{"compound": "amorphous HfO2 with 6.7 OH per 100 Å² of surface", "system": "diethylzinc adsorbed on a full inhibitor layer of (dimethylamino)trimethylsilane (bound by SiMe3(NMe2) + H* → SiC3H9* + C2H7N; 2.5 per nm²), A = 1.19 nm², P = 10 Pa", "method": "transition-state theory on r²SCAN+rVV10", "remark": "not checked against measurements; one patch of a glass that a learned potential made; with estimated vibrations", "log10 of the equilibrium fractional coverage by the intact molecule at 250 °C, ignoring reactions": -7.5}
{"compound": "clean W(110)", "system": "trichloro(cyclopentadienyl)hafnium adsorbed on a full inhibitor layer of aniline (bound by aniline → C6H6N* + ½ H2; 2.7 per nm²), A = 1.48 nm², P = 10 Pa", "method": "transition-state theory on r²SCAN+rVV10", "remark": "not checked against measurements; with estimated vibrations", "log10 of the equilibrium fractional coverage by the intact molecule at 250 °C, ignoring reactions": -7.3}
{"compound": "pristine (100) surface of TiN", "system": "bis(N,N'-diisopropylacetamidinato)manganese adsorbed on a full inhibitor layer of aniline (bound by aniline → C6H6N* + ½ H2; 4.5 per nm²), less one molecule per cell,, A = 1.78 nm², P = 10 Pa", "method": "transition-state theory on r²SCAN+rVV10", "remark": "not checked against measurements; with estimated vibrations", "log10 of the equilibrium fractional coverage by the intact molecule at 250 °C, ignoring reactions": -8.9}
{"compound": "clean Ru(0001)", "system": "bis(ethylcyclopentadienyl)ruthenium adsorbed on a full inhibitor layer of butylsilane (bound by SiH3(nBu) → SiC4H10* + H2; 6.3 per nm²), less one molecule per cell,, A = 1.57 nm², P = 10 Pa", "method": "transition-state theory on rev-vdW-DF2//r²SCAN+rVV10", "remark": "not checked against measurements; the reference layer relaxed to a lower form; with estimated vibrations", "log10 of the equilibrium fractional coverage by the intact molecule at 250 °C, ignoring reactions": -9.5}
{"compound": "amorphous SiO2 with 4.1 OH per 100 Å² of surface", "system": "HfCl4 adsorbed on a full inhibitor layer of phenylphosphonic acid (bound by PhPO3H2 + OH* → PC6H6O3* + H2O; 3.4 per nm²), A = 1.45 nm², P = 10 Pa", "method": "transition-state theory on rev-vdW-DF2//r²SCAN+rVV10", "remark": "not checked against measurements; one patch of a glass that a learned potential made; the slab has a lower form; with estimated vibrations", "log10 of the equilibrium fractional coverage by the intact molecule at 250 °C, ignoring reactions": -2.7}